Q: What does r2SCAN+U give for the magnesium manganese oxide Mg5Mn2O8 (#71)?
A: The volume is 10.1 Å³/atom.

Q: What does r2SCAN give for Al17Zr36SiC18 (#187)?
A: The formation energy is -0.75 eV/atom.